DFT results

1. Y2CuAl (Fm-3m): r²SCAN ε_2^inter(0.5 eV) 65, ε_2^inter(0.75 eV) 30, ε_2^inter(1 eV) 15, ε_2^inter(1.25 eV) 23, ε_2^inter(1.5 eV) 22, ε_2^inter(2 eV) 16
2. Zr3Ti2Ga3 (P63/mcm): r²SCAN ε_2^inter(3 eV) 13, ε_2^inter(5 eV) 7.7
3. ZrRhCu2 (I-4m2): r²SCAN ε_2^inter(0.5 eV) 6.4, ε_2^inter(0.75 eV) 7.1, ε_2^inter(1 eV) 14, ε_2^inter(1.25 eV) 23, ε_2^inter(1.5 eV) 24, ε_2^inter(2 eV) 28
4. Ti2CrNiIr2Al2 (P-4m2): r²SCAN ε_2^inter(0.5 eV) 33, ε_2^inter(0.75 eV) 28, ε_2^inter(1 eV) 17, ε_2^inter(1.25 eV) 16, ε_2^inter(1.5 eV) 18, ε_2^inter(2 eV) 23